Simulation summary

DFT-PBEsol run on InGaS2 [#31], neutral V_S center (next to 1 Ga and 2 In), 32-atom host supercell finished: average outward displacement of the defect's nearest neighbors = -0.335 Å, greatest distance moved by any host atom = 0.382 Å
DFT-PBEsol run on ScAl5N6 [Cm], neutral N vacancy (site 2 of 6), 36-atom cell finished: average outward displacement of the defect's nearest neighbors = -0.077 Å, greatest distance moved by any host atom = 0.135 Å
DFT-PBE run on SnSi2Ge3 [P3m1], neutral Ge vacancy (next to 4 Si), 24-atom cell finished: average outward displacement of the defect's nearest neighbors = -0.617 Å, greatest distance moved by any host atom = 2.067 Å
DFT-PBE run on GaAl2N3 [#8], neutral V_N center (site 1 of 6), 36-atom host supercell finished: average outward displacement of the defect's nearest neighbors = -0.052 Å, greatest distance moved by any host atom = 0.137 Å
DFT-PBEsol run on W2MoN3 [R32], neutral N vacancy, 24-atom cell finished: average outward displacement of the defect's nearest neighbors = -0.021 Å, greatest distance moved by any host atom = 0.056 Å
DFT-PBEsol run on Ga4AlAs5 [R3m], neutral Ga vacancy (site 1 of 4), 40-atom cell finished: average outward displacement of the defect's nearest neighbors = -0.247 Å, greatest distance moved by any host atom = 0.365 Å
PBE+D3(BJ) run on Pt2SSe3 [#8], neutral V_S center, 36-atom host supercell finished: average outward displacement of the defect's nearest neighbors = 0.022 Å, greatest distance moved by any host atom = 0.141 Å
DFT (LDA) run on SnSi4C5 [R3m], neutral Si-on-Sn antisite, 40-atom cell finished: average outward displacement of the defect's nearest neighbors = -0.185 Å, greatest distance moved by any host atom = 0.227 Å
DFT-PBE run on TiCrN2 [P4/mmm], neutral N vacancy (next to 2 Cr and 4 Ti), 32-atom cell finished: average outward displacement of the defect's nearest neighbors = 0.073 Å, greatest distance moved by any host atom = 0.094 Å
DFT-PBEsol run on MgZn4S4Se [#8], neutral V_Zn center (site 4 of 4), 30-atom host supercell finished: average outward displacement of the defect's nearest neighbors = -0.022 Å, greatest distance moved by any host atom = 0.111 Å
DFT-PBEsol run on MgZnSi2O6 [R3], neutral Zn-on-Mg antisite, 40-atom cell finished: average outward displacement of the defect's nearest neighbors = 0.016 Å, greatest distance moved by any host atom = 0.024 Å
DFT-r2SCAN run on Bi2Al4O9 [Pbam], neutral Bi vacancy, 30-atom cell finished: average outward displacement of the defect's nearest neighbors = 0.244 Å, greatest distance moved by any host atom = 0.584 Å
DFT-PBE run on GaAlO3 [Cm], neutral Ga vacancy (6-fold site), 30-atom cell finished: average outward displacement of the defect's nearest neighbors = 0.194 Å, greatest distance moved by any host atom = 0.391 Å
r2SCAN+D3(BJ) run on W2Mo2S7Te [#156], neutral V_Mo center (site 1 of 2), 36-atom host supercell finished: average outward displacement of the defect's nearest neighbors = 0.024 Å, greatest distance moved by any host atom = 0.336 Å
PBE+D3(BJ) run on WMo3S8 [Pmm2], neutral W-on-Mo antisite (site 3 of 3), 24-atom cell finished: average outward displacement of the defect's nearest neighbors = 0.002 Å, greatest distance moved by any host atom = 0.005 Å
DFT-PBE run on Pb3S2Se [#139], neutral V_Se center, 30-atom host supercell finished: average outward displacement of the defect's nearest neighbors = -0.095 Å, greatest distance moved by any host atom = 0.116 Å